Computed values

- surface-bound Ti(HN(CH3)2)(NH) on TiN(100) with mixed nitrogen–titanium termination: rev-vdW-DF2 minimum bond length from adsorbed-species titanium to surface nitrogen 1.92 Å, shortest Ti-Ti bond length at the adsorbate/surface interface 2.83 Å, minimum bond length from adsorbed-species nitrogen to surface titanium 2.08 Å, longest Ti–N bond in the adsorbed species 2.24 Å, intramolecular C–N bond length of the adsorbed species 1.48 Å